First-principles data

| formula | space group | case | functional | remark | result |
|---|---|---|---|---|---|
| NiSe (nickel selenide) | P63/mmc | constrained to the NiS lattice | PBEsol | - | product of resistivity and electron mean free path, averaged over directions 8.479 10⁻¹⁶ Ω m²; resistivity–mean free path product in the basal plane 11.97 10⁻¹⁶ Ω m²; product of resistivity and electron mean free path along the c direction 5.356 10⁻¹⁶ Ω m² |
| RuNi | P4/mmm | constrained to the NiFe lattice | PBE | - | product of resistivity and electron mean free path, averaged over directions 4.199 10⁻¹⁶ Ω m²; resistivity–mean free path product in the basal plane 4.160 10⁻¹⁶ Ω m²; product of resistivity and electron mean free path along the c direction 4.278 10⁻¹⁶ Ω m² |
| NbTiSi2 | P4/mmm | - | PBE | - | product of resistivity and electron mean free path, averaged over directions 12.60 10⁻¹⁶ Ω m²; resistivity–mean free path product in the basal plane 12.76 10⁻¹⁶ Ω m²; product of resistivity and electron mean free path along the c direction 12.30 10⁻¹⁶ Ω m²; Poisson's ratio νH in the Hill approximation 0.353 |
| NiCoFeMn | P3m1 | - | PBEsol | - | product of resistivity and electron mean free path, averaged over directions 5.854 10⁻¹⁶ Ω m²; resistivity–mean free path product in the basal plane 5.253 10⁻¹⁶ Ω m²; product of resistivity and electron mean free path along the c direction 7.590 10⁻¹⁶ Ω m² |
| NiFe | P3m1 | - | PBE | - | product of resistivity and electron mean free path, averaged over directions 7.659 10⁻¹⁶ Ω m²; resistivity–mean free path product in the basal plane 6.493 10⁻¹⁶ Ω m²; product of resistivity and electron mean free path along the c direction 11.95 10⁻¹⁶ Ω m² |
| FeCo3 | P-3m1 | - | PBE | - | product of resistivity and electron mean free path, averaged over directions 6.602 10⁻¹⁶ Ω m²; resistivity–mean free path product in the basal plane 6.970 10⁻¹⁶ Ω m²; product of resistivity and electron mean free path along the c direction 5.971 10⁻¹⁶ Ω m² |
| TiCuNi2 | R3m | - | PBEsol | - | product of resistivity and electron mean free path, averaged over directions 7.449 10⁻¹⁶ Ω m²; resistivity–mean free path product in the basal plane 6.120 10⁻¹⁶ Ω m²; product of resistivity and electron mean free path along the c direction 13.17 10⁻¹⁶ Ω m² |
| Hf2CrCN2 | I4/mmm | - | PBEsol | not the ground state | product of resistivity and electron mean free path, averaged over directions 11.79 10⁻¹⁶ Ω m²; resistivity–mean free path product in the basal plane 9.469 10⁻¹⁶ Ω m²; product of resistivity and electron mean free path along the c direction 23.07 10⁻¹⁶ Ω m² |
| RhCoRu | I4mm | constrained to the RuCoNi lattice | PBEsol | - | product of resistivity and electron mean free path, averaged over directions 4.346 10⁻¹⁶ Ω m²; resistivity–mean free path product in the basal plane 3.633 10⁻¹⁶ Ω m²; product of resistivity and electron mean free path along the c direction 7.158 10⁻¹⁶ Ω m² |